Calculated properties

Formula, Space group, System, Functional, Remark, Directional harmonic mean hole mass ⟨1/mh*⟩⁻¹ [m_e]
K2AgFeF6, Fm-3m, -2% uniaxial strain along [111], PBE, not the ground state; doubtful, 1.170